Calculated properties

* L21 TiRu2Al: OFR2 density of states within about 0.2 eV of the Fermi level 0.909 states/eV per atom, mean Fermi velocity 3.380 10⁵ m/s
* TaW2MoP4 [Pmm2]: DFT-PBEsol density of states within about 0.2 eV of the Fermi level 0.435 states/eV per atom, shear modulus (Hill average) 141.5 GPa, Young's modulus (Hill average) 355.2 GPa, Poisson's ratio (Hill average) 0.255, longitudinal speed of sound in a polycrystal 6.254 km/s, transverse speed of sound in a polycrystal 3.587 km/s